DFT results

PBEsol0 predicts that GaAlSc$_{2}$O$_{6}$ (R3, no. 146) (remark: doubtful: it includes the strain energy of another functional's geometry) has a ScAlO$_{3}$–ScGaO$_{3}$ mixing energy (R3c endmembers as reference) of 4.243 meV atom⁻¹.